Cd2CaP2 [P-3m1] (+1.6% uniaxial strain along [11-20]) was studied in PBEsol (remark: doubtful), where its static dielectric constant equals 22.5.
Within PBEsol, AgKBr2 [P-3m1] is found to have a volume of 28.1 Å³ per atom.
Within r²SCAN, sodium disilicate (Na2Si2O5) [Ccc2] is found to have a computed band gap of 5.06 eV.
Within PBEsol, ZnSb2TiS6 [R3] is found to have an electron effective mass of 0.66 electron masses.
Within LDA, InLa2ScO6 [R3] is found to have an electron effective mass of 0.71 electron masses.
ZrCrAgSe4 [P2/m] was studied in PBE, where its lattice constant a equals 6.424 Å, its lattice constant b equals 3.764 Å, its lattice constant c equals 6.813 Å, its density equals 5.716 g/cm³, its mean distance to the nearest neighbour equals 2.630 Å and its β of the conventional cell equals 91.13 °.
Within PBE, Ru2RbGe2 [Fddd] (+1% biaxial strain in the (100) plane) is found to have a lattice constant a of 6.685 Å, a lattice constant b of 10.74 Å, a lattice constant c of 12.49 Å, a density of 6.414 g/cm³, a mean distance to the nearest neighbour of 2.629 Å and a shortest distance from Ru to its first shell of neighbours of 2.422 Å.
VNbSi4 [C2/m] was studied in SCAN (remark: doubtful: the average over energy may be far from the value at the Fermi level itself, and can even change the other way), where its density of states within about 0.2 eV of the Fermi level equals 0.337 states/eV per atom.
Within revTPSS, AgMo2Te4 [Fd-3m] is found to have a magnetic moment of 0.69 μB per atom.
Within PBE, NbTaO5 [Pm] (+2.4% biaxial strain in the (010) plane, other dimensions held) is found to have a computed band gap of 1.96 eV.
Fe9Co7 [Pm-3m] (-2.4% uniaxial strain along [110]) was studied in MACE-MPA-0 (machine-learned potential), where its energy relative to the unstrained cell equals 6.170 meV/atom and its uniaxial stress, positive in tension equals -6.884 GPa.
Within PBE, AlIn2As3 [P-3m1] is found to have a volume of 22.1 Å³ per atom.